Q: What does r2SCAN+D3(BJ) give for a sheet of BiTeSe4 [P2/m] (2 layers)?
A: The theoretical bandgap is 0.00 eV.

Task: estimate the HSE06 result for a thin (11-20)-oriented layer of HgGeS (thickness ~9 Å, Si replacing the outermost Ge atoms).
Answer: theoretical bandgap 0.87 eV

Q: What does HSE06 give for Rh5CuAl4 [P4/mmm]?
A: The theoretical bandgap is 0.00 eV.

Q: What does HSE06 give for the (11-20) surface of AcCuF6 [R-3m] (3.6 Å film)?
A: The theoretical bandgap is 3.59 eV.